Computed values

- Ni4PdPt3 (I4/mmm): r2SCAN (remark: without LO-TO splitting) highest zone-center phonon 259 cm⁻¹
- trigonal MgTlO6Br (#149): PBEsol (remark: without LO-TO splitting) highest zone-center phonon 609 cm⁻¹
- tetragonal PtAgCu2 (#139): PBEsol (remark: without LO-TO splitting) highest zone-center phonon 227 cm⁻¹
- orthorhombic Ga2BiSbO8 (#65): MACE-MPA-0 (machine-learned potential) (remark: without LO-TO splitting) highest zone-center phonon 692 cm⁻¹